Simulation summary

Calculations on Be3V2O8 [P-4] (temperature: 300) with HSE06 yield a HSE06 BTE lattice thermal conductivity κL in the best-conducting direction at 300 K of 18.58 W m-1 K-1, a HSE06-BTE average κ_lat at 300 K with no isotope scattering of 18.61 W m-1 K-1, a 4ph share of the total scattering rate of heat-carrying phonons at 300 K (HSE06 phonon BTE) of 6.3 %, a phonon mean free path at 50% cumulative lattice thermal conductivity at 300 K (BTE, HSE06) of 73.9 nm, a HSE06 lattice thermal conductivity in the a direction at 300 K from the phonon BTE of 18.58 W m-1 K-1 and a bb component of the lattice thermal conductivity tensor at 300 K (BTE with HSE06 force constants) of 18.58 W m-1 K-1.
Calculations on CoF2 [Pa-3, no. 205] (temperature: 300) with HSE06 (remark: without scattering by spins) yield a HSE06 BTE lattice thermal conductivity κL in the best-conducting direction at 300 K of 5.24 W m-1 K-1, a HSE06-BTE average κ_lat at 300 K with no isotope scattering of 5.24 W m-1 K-1, a HSE06 lattice thermal conductivity in the a direction at 300 K from the phonon BTE of 5.24 W m-1 K-1, a bb component of the lattice thermal conductivity tensor at 300 K (BTE with HSE06 force constants) of 5.24 W m-1 K-1 and a c-axis lattice thermal conductivity at 300 K from the Boltzmann transport equation with HSE06 of 5.24 W m-1 K-1.
Calculations on MgBe7O8 [P3m1, no. 156] (temperature: 300, grain: 20) with HSE06 yield a HSE06 BTE lattice thermal conductivity κL in the best-conducting direction at 300 K of 90.74 W m-1 K-1, a HSE06-BTE average κ_lat at 300 K with no isotope scattering of 71.19 W m-1 K-1, a 4ph share of the total scattering rate of heat-carrying phonons at 300 K (HSE06 phonon BTE) of 6.0 %, a phonon mean free path at 50% cumulative lattice thermal conductivity at 300 K (BTE, HSE06) of 35.7 nm, a HSE06 lattice thermal conductivity in the a direction at 300 K from the phonon BTE of 90.74 W m-1 K-1 and a bb component of the lattice thermal conductivity tensor at 300 K (BTE with HSE06 force constants) of 90.74 W m-1 K-1.
Calculations on BeSiN2 [Pmc21, no. 26] (temperature: 300) with HSE06 yield a HSE06 BTE lattice thermal conductivity κL in the best-conducting direction at 300 K of 292.79 W m-1 K-1, a HSE06-BTE average κ_lat at 300 K with no isotope scattering of 220.88 W m-1 K-1, a 4ph share of the total scattering rate of heat-carrying phonons at 300 K (HSE06 phonon BTE) of 2.0 %, a phonon mean free path at 50% cumulative lattice thermal conductivity at 300 K (BTE, HSE06) of 184.1 nm, a HSE06 lattice thermal conductivity in the a direction at 300 K from the phonon BTE of 292.79 W m-1 K-1 and a bb component of the lattice thermal conductivity tensor at 300 K (BTE with HSE06 force constants) of 152.51 W m-1 K-1.
With HSE06, we obtain for Be2Ge5N8 [Pmn21] (temperature: 300) a HSE06 BTE lattice thermal conductivity κL in the best-conducting direction at 300 K of 57.62 W m-1 K-1, a HSE06-BTE average κ_lat at 300 K with no isotope scattering of 57.21 W m-1 K-1, a 4ph share of the total scattering rate of heat-carrying phonons at 300 K (HSE06 phonon BTE) of 1.3 %, a phonon mean free path at 50% cumulative lattice thermal conductivity at 300 K (BTE, HSE06) of 263.2 nm, a HSE06 lattice thermal conductivity in the a direction at 300 K from the phonon BTE of 57.62 W m-1 K-1 and a bb component of the lattice thermal conductivity tensor at 300 K (BTE with HSE06 force constants) of 36.41 W m-1 K-1.
With HSE06, we obtain for HfZrTa2O9 [C2/m, no. 12] a HSE06 BTE lattice thermal conductivity κL in the best-conducting direction at 300 K of 6.61 W m-1 K-1.
With HSE06, we obtain for Na2NiO2 [Immm, no. 71] (temperature: 300) a HSE06 BTE lattice thermal conductivity κL in the best-conducting direction at 300 K of 45.19 W m-1 K-1, a HSE06-BTE average κ_lat at 300 K with no isotope scattering of 21.54 W m-1 K-1, a 4ph share of the total scattering rate of heat-carrying phonons at 300 K (HSE06 phonon BTE) of 12.0 %, a phonon mean free path at 50% cumulative lattice thermal conductivity at 300 K (BTE, HSE06) of 34.9 nm, a HSE06 lattice thermal conductivity in the a direction at 300 K from the phonon BTE of 9.38 W m-1 K-1 and a bb component of the lattice thermal conductivity tensor at 300 K (BTE with HSE06 force constants) of 45.19 W m-1 K-1.
With HSE06, we obtain for RhIr3S6 [R3, no. 146] (temperature: 300) a HSE06 BTE lattice thermal conductivity κL in the best-conducting direction at 300 K of 35.72 W m-1 K-1, a HSE06-BTE average κ_lat at 300 K with no isotope scattering of 34.85 W m-1 K-1, a 4ph share of the total scattering rate of heat-carrying phonons at 300 K (HSE06 phonon BTE) of 2.1 %, a phonon mean free path at 50% cumulative lattice thermal conductivity at 300 K (BTE, HSE06) of 185.6 nm, a HSE06 lattice thermal conductivity in the a direction at 300 K from the phonon BTE of 33.46 W m-1 K-1 and a bb component of the lattice thermal conductivity tensor at 300 K (BTE with HSE06 force constants) of 33.46 W m-1 K-1.
Calculations on CuPd3O4 [Cmmm, no. 65] (temperature: 300) with HSE06 (remark: without scattering by spins) yield a HSE06 BTE lattice thermal conductivity κL in the best-conducting direction at 300 K of 99.71 W m-1 K-1, a HSE06-BTE average κ_lat at 300 K with no isotope scattering of 95.56 W m-1 K-1, a HSE06 lattice thermal conductivity in the a direction at 300 K from the phonon BTE of 77.33 W m-1 K-1, a bb component of the lattice thermal conductivity tensor at 300 K (BTE with HSE06 force constants) of 99.71 W m-1 K-1 and a c-axis lattice thermal conductivity at 300 K from the Boltzmann transport equation with HSE06 of 81.17 W m-1 K-1.
With HSE06, we obtain for LuCuO2 [R-3m, no. 166] (temperature: 300) a HSE06 BTE lattice thermal conductivity κL in the best-conducting direction at 300 K of 34.63 W m-1 K-1, a HSE06-BTE average κ_lat at 300 K with no isotope scattering of 27.60 W m-1 K-1, a 4ph share of the total scattering rate of heat-carrying phonons at 300 K (HSE06 phonon BTE) of 8.8 %, a phonon mean free path at 50% cumulative lattice thermal conductivity at 300 K (BTE, HSE06) of 227.9 nm, a HSE06 lattice thermal conductivity in the a direction at 300 K from the phonon BTE of 23.61 W m-1 K-1 and a bb component of the lattice thermal conductivity tensor at 300 K (BTE with HSE06 force constants) of 23.61 W m-1 K-1.
Calculations on VOF [I4/m] (temperature: 300) with HSE06 (remark: without scattering by spins, k-mesh untested) yield a HSE06 BTE lattice thermal conductivity κL in the best-conducting direction at 300 K of 25.05 W m-1 K-1, a HSE06-BTE average κ_lat at 300 K with no isotope scattering of 13.19 W m-1 K-1, a HSE06 lattice thermal conductivity in the a direction at 300 K from the phonon BTE of 7.25 W m-1 K-1, a bb component of the lattice thermal conductivity tensor at 300 K (BTE with HSE06 force constants) of 7.25 W m-1 K-1 and a c-axis lattice thermal conductivity at 300 K from the Boltzmann transport equation with HSE06 of 25.05 W m-1 K-1.
With HSE06, we obtain for HgAl2SiAs4 [Pmn21, no. 31] (temperature: 300, grain: 50) a HSE06 BTE lattice thermal conductivity κL in the best-conducting direction at 300 K of 6.86 W m-1 K-1, a HSE06-BTE average κ_lat at 300 K with no isotope scattering of 6.35 W m-1 K-1, a 4ph share of the total scattering rate of heat-carrying phonons at 300 K (HSE06 phonon BTE) of 13.3 %, a phonon mean free path at 50% cumulative lattice thermal conductivity at 300 K (BTE, HSE06) of 185.6 nm, a HSE06 lattice thermal conductivity in the a direction at 300 K from the phonon BTE of 6.72 W m-1 K-1 and a bb component of the lattice thermal conductivity tensor at 300 K (BTE with HSE06 force constants) of 5.36 W m-1 K-1.
With HSE06, we obtain for YCuO3 [Pnma] (temperature: 300) a HSE06 BTE lattice thermal conductivity κL in the best-conducting direction at 300 K of 12.74 W m-1 K-1, a HSE06-BTE average κ_lat at 300 K with no isotope scattering of 8.58 W m-1 K-1, a 4ph share of the total scattering rate of heat-carrying phonons at 300 K (HSE06 phonon BTE) of 4.6 %, a phonon mean free path at 50% cumulative lattice thermal conductivity at 300 K (BTE, HSE06) of 25.2 nm, a HSE06 lattice thermal conductivity in the a direction at 300 K from the phonon BTE of 5.23 W m-1 K-1 and a bb component of the lattice thermal conductivity tensor at 300 K (BTE with HSE06 force constants) of 12.74 W m-1 K-1.
Calculations on Ba2RuO5 [I4mm, no. 107] (temperature: 300) with HSE06 yield a HSE06 BTE lattice thermal conductivity κL in the best-conducting direction at 300 K of 1.50 W m-1 K-1, a HSE06-BTE average κ_lat at 300 K with no isotope scattering of 1.46 W m-1 K-1, a 4ph share of the total scattering rate of heat-carrying phonons at 300 K (HSE06 phonon BTE) of 12.8 %, a phonon mean free path at 50% cumulative lattice thermal conductivity at 300 K (BTE, HSE06) of 10.4 nm, a HSE06 lattice thermal conductivity in the a direction at 300 K from the phonon BTE of 1.50 W m-1 K-1 and a bb component of the lattice thermal conductivity tensor at 300 K (BTE with HSE06 force constants) of 1.50 W m-1 K-1.
Calculations on CuGa2AsSe2 [I-4m2, no. 119] with HSE06 yield a HSE06 BTE lattice thermal conductivity κL in the best-conducting direction at 300 K of 9.78 W m-1 K-1.
Calculations on SnGe2N2 [Cmc21, no. 36] (temperature: 300) with HSE06 yield a HSE06 BTE lattice thermal conductivity κL in the best-conducting direction at 300 K of 30.50 W m-1 K-1, a HSE06-BTE average κ_lat at 300 K with no isotope scattering of 24.60 W m-1 K-1, a 4ph share of the total scattering rate of heat-carrying phonons at 300 K (HSE06 phonon BTE) of 4.0 %, a phonon mean free path at 50% cumulative lattice thermal conductivity at 300 K (BTE, HSE06) of 281.8 nm, a HSE06 lattice thermal conductivity in the a direction at 300 K from the phonon BTE of 17.40 W m-1 K-1 and a bb component of the lattice thermal conductivity tensor at 300 K (BTE with HSE06 force constants) of 21.53 W m-1 K-1.
With HSE06, we obtain for ZnGaGeN3 [P21, no. 4] (temperature: 300) a HSE06 BTE lattice thermal conductivity κL in the best-conducting direction at 300 K of 81.40 W m-1 K-1, a HSE06-BTE average κ_lat at 300 K with no isotope scattering of 83.54 W m-1 K-1, a 4ph share of the total scattering rate of heat-carrying phonons at 300 K (HSE06 phonon BTE) of 3.3 %, a phonon mean free path at 50% cumulative lattice thermal conductivity at 300 K (BTE, HSE06) of 550.5 nm, a HSE06 lattice thermal conductivity in the a direction at 300 K from the phonon BTE of 75.93 W m-1 K-1 and a bb component of the lattice thermal conductivity tensor at 300 K (BTE with HSE06 force constants) of 81.40 W m-1 K-1.
With HSE06, we obtain for K2Na9LiAl2As6 [P1, no. 1] (temperature: 300) a HSE06 BTE lattice thermal conductivity κL in the best-conducting direction at 300 K of 0.63 W m-1 K-1, a HSE06-BTE average κ_lat at 300 K with no isotope scattering of 0.56 W m-1 K-1, a 4ph share of the total scattering rate of heat-carrying phonons at 300 K (HSE06 phonon BTE) of 17.1 %, a phonon mean free path at 50% cumulative lattice thermal conductivity at 300 K (BTE, HSE06) of 8.9 nm, a HSE06 lattice thermal conductivity in the a direction at 300 K from the phonon BTE of 0.61 W m-1 K-1 and a bb component of the lattice thermal conductivity tensor at 300 K (BTE with HSE06 force constants) of 0.59 W m-1 K-1.
With HSE06, we obtain for zircon-type YAsO4 [I41/amd, no. 141] (temperature: 300) a HSE06 BTE lattice thermal conductivity κL in the best-conducting direction at 300 K of 16.73 W m-1 K-1, a HSE06-BTE average κ_lat at 300 K with no isotope scattering of 12.43 W m-1 K-1, a 4ph share of the total scattering rate of heat-carrying phonons at 300 K (HSE06 phonon BTE) of 5.7 %, a phonon mean free path at 50% cumulative lattice thermal conductivity at 300 K (BTE, HSE06) of 31.8 nm, a HSE06 lattice thermal conductivity in the a direction at 300 K from the phonon BTE of 10.25 W m-1 K-1 and a bb component of the lattice thermal conductivity tensor at 300 K (BTE with HSE06 force constants) of 10.25 W m-1 K-1.
With HSE06, we obtain for LiBaN [Pnma, no. 62] (temperature: 300) a HSE06 BTE lattice thermal conductivity κL in the best-conducting direction at 300 K of 4.84 W m-1 K-1, a HSE06-BTE average κ_lat at 300 K with no isotope scattering of 2.81 W m-1 K-1, a 4ph share of the total scattering rate of heat-carrying phonons at 300 K (HSE06 phonon BTE) of 8.0 %, a phonon mean free path at 50% cumulative lattice thermal conductivity at 300 K (BTE, HSE06) of 10.1 nm, a HSE06 lattice thermal conductivity in the a direction at 300 K from the phonon BTE of 1.85 W m-1 K-1 and a bb component of the lattice thermal conductivity tensor at 300 K (BTE with HSE06 force constants) of 4.84 W m-1 K-1.
With HSE06, we obtain for Fr2Si4O9 [P-1] (temperature: 300) a HSE06 BTE lattice thermal conductivity κL in the best-conducting direction at 300 K of 2.10 W m-1 K-1, a HSE06-BTE average κ_lat at 300 K with no isotope scattering of 1.30 W m-1 K-1, a 4ph share of the total scattering rate of heat-carrying phonons at 300 K (HSE06 phonon BTE) of 25.1 %, a phonon mean free path at 50% cumulative lattice thermal conductivity at 300 K (BTE, HSE06) of 1.9 nm, a HSE06 lattice thermal conductivity in the a direction at 300 K from the phonon BTE of 2.10 W m-1 K-1 and a bb component of the lattice thermal conductivity tensor at 300 K (BTE with HSE06 force constants) of 0.58 W m-1 K-1.
With HSE06, we obtain for BeSeO4 [I-4, no. 82] (temperature: 300) a HSE06 BTE lattice thermal conductivity κL in the best-conducting direction at 300 K of 16.86 W m-1 K-1, a HSE06-BTE average κ_lat at 300 K with no isotope scattering of 15.42 W m-1 K-1, a 4ph share of the total scattering rate of heat-carrying phonons at 300 K (HSE06 phonon BTE) of 26.1 %, a phonon mean free path at 50% cumulative lattice thermal conductivity at 300 K (BTE, HSE06) of 30.1 nm, a HSE06 lattice thermal conductivity in the a direction at 300 K from the phonon BTE of 16.86 W m-1 K-1 and a bb component of the lattice thermal conductivity tensor at 300 K (BTE with HSE06 force constants) of 16.86 W m-1 K-1.
With HSE06, we obtain for AlN (temperature: 300, grain: 20) a HSE06 BTE lattice thermal conductivity κL in the best-conducting direction at 300 K of 343.44 W m-1 K-1, a HSE06-BTE average κ_lat at 300 K with no isotope scattering of 333.29 W m-1 K-1, a 4ph share of the total scattering rate of heat-carrying phonons at 300 K (HSE06 phonon BTE) of 2.1 %, a phonon mean free path at 50% cumulative lattice thermal conductivity at 300 K (BTE, HSE06) of 260.2 nm, a HSE06 lattice thermal conductivity in the a direction at 300 K from the phonon BTE of 343.44 W m-1 K-1 and a bb component of the lattice thermal conductivity tensor at 300 K (BTE with HSE06 force constants) of 343.44 W m-1 K-1. In the lab, it shows a thermal conductivity of 285 W/(m K) (300 K).
With HSE06, we obtain for K5CuO2(O2) [Cc] (temperature: 300) a HSE06 BTE lattice thermal conductivity κL in the best-conducting direction at 300 K of 1.24 W m-1 K-1, a HSE06-BTE average κ_lat at 300 K with no isotope scattering of 0.96 W m-1 K-1, a 4ph share of the total scattering rate of heat-carrying phonons at 300 K (HSE06 phonon BTE) of 14.1 %, a phonon mean free path at 50% cumulative lattice thermal conductivity at 300 K (BTE, HSE06) of 9.1 nm, a HSE06 lattice thermal conductivity in the a direction at 300 K from the phonon BTE of 1.24 W m-1 K-1 and a bb component of the lattice thermal conductivity tensor at 300 K (BTE with HSE06 force constants) of 0.78 W m-1 K-1.
Calculations on TlNi3ScHf3Te8 [Cm, no. 8] (temperature: 300) with HSE06 yield a HSE06 BTE lattice thermal conductivity κL in the best-conducting direction at 300 K of 0.99 W m-1 K-1, a HSE06-BTE average κ_lat at 300 K with no isotope scattering of 0.69 W m-1 K-1, a 4ph share of the total scattering rate of heat-carrying phonons at 300 K (HSE06 phonon BTE) of 18.4 %, a phonon mean free path at 50% cumulative lattice thermal conductivity at 300 K (BTE, HSE06) of 11.0 nm, a HSE06 lattice thermal conductivity in the a direction at 300 K from the phonon BTE of 0.99 W m-1 K-1 and a bb component of the lattice thermal conductivity tensor at 300 K (BTE with HSE06 force constants) of 0.96 W m-1 K-1.
With HSE06, we obtain for ZnGa4As4S [R3m, no. 160] a HSE06 BTE lattice thermal conductivity κL in the best-conducting direction at 300 K of 22.03 W m-1 K-1.
With HSE06, we obtain for AgZn2AlSe4 [I-42m, no. 121] a HSE06 BTE lattice thermal conductivity κL in the best-conducting direction at 300 K of 3.71 W m-1 K-1.
With HSE06, we obtain for KSc(CN2)2 [Pbcn, no. 60] (temperature: 300) a HSE06 BTE lattice thermal conductivity κL in the best-conducting direction at 300 K of 2.85 W m-1 K-1, a HSE06-BTE average κ_lat at 300 K with no isotope scattering of 2.52 W m-1 K-1, a 4ph share of the total scattering rate of heat-carrying phonons at 300 K (HSE06 phonon BTE) of 26.6 %, a phonon mean free path at 50% cumulative lattice thermal conductivity at 300 K (BTE, HSE06) of 12.8 nm, a HSE06 lattice thermal conductivity in the a direction at 300 K from the phonon BTE of 2.77 W m-1 K-1 and a bb component of the lattice thermal conductivity tensor at 300 K (BTE with HSE06 force constants) of 1.89 W m-1 K-1.
Calculations on SnTa4O11 [P2/c, no. 13] (temperature: 300) with HSE06 yield a HSE06 BTE lattice thermal conductivity κL in the best-conducting direction at 300 K of 5.11 W m-1 K-1, a HSE06-BTE average κ_lat at 300 K with no isotope scattering of 3.72 W m-1 K-1, a 4ph share of the total scattering rate of heat-carrying phonons at 300 K (HSE06 phonon BTE) of 12.5 %, a phonon mean free path at 50% cumulative lattice thermal conductivity at 300 K (BTE, HSE06) of 18.7 nm, a HSE06 lattice thermal conductivity in the a direction at 300 K from the phonon BTE of 2.97 W m-1 K-1 and a bb component of the lattice thermal conductivity tensor at 300 K (BTE with HSE06 force constants) of 3.19 W m-1 K-1.
Calculations on Rb2Pd3Te4 [Fmmm, no. 69] (temperature: 300) with HSE06 yield a HSE06 BTE lattice thermal conductivity κL in the best-conducting direction at 300 K of 0.60 W m-1 K-1, a HSE06-BTE average κ_lat at 300 K with no isotope scattering of 0.45 W m-1 K-1, a 4ph share of the total scattering rate of heat-carrying phonons at 300 K (HSE06 phonon BTE) of 23.0 %, a phonon mean free path at 50% cumulative lattice thermal conductivity at 300 K (BTE, HSE06) of 5.9 nm, a HSE06 lattice thermal conductivity in the a direction at 300 K from the phonon BTE of 0.60 W m-1 K-1 and a bb component of the lattice thermal conductivity tensor at 300 K (BTE with HSE06 force constants) of 0.55 W m-1 K-1.
With HSE06, we obtain for post-titanite CaGe2O5 a HSE06 BTE lattice thermal conductivity κL in the best-conducting direction at 300 K of 10.90 W m-1 K-1 and a κL enhancement of the isotopically pure crystal over natural abundance at 300 K in HSE06 of 1.8 %.
With HSE06, we obtain for SrAlGeO3(BO3) [R-3, no. 148] a HSE06 BTE lattice thermal conductivity κL in the best-conducting direction at 300 K of 11.47 W m-1 K-1.